Calculated properties

* melt-quenched amorphous InGaZnO4 (quench rate 3 K/ps), Ga atom (bonded to 5 O at 1.86 to 2.06 Å), defect-free, melt-quenched sample 7: HSE06 on r2SCAN geometries (remark: such values missed their lab check; a learned potential made the glass) ⁷¹Ga QCC (C_Q) -10.9 MHz